Calculated properties

compound	symmetry	functional	largest atomic magnetic moment [μB]	saturation magnetization [T]	spin polarization ratio at the Fermi energy (absolute value) [%]	energetic preference for ferromagnetism over the lowest-lying alternative ordering [meV per magnetic atom]
Ti3Fe3C	P4/nmm	DFT-r2SCAN	2.65	0.52	30	16
Gd6Mg2Zn	P-62m	DFT-PBE	7.30	0.00	0.0	-6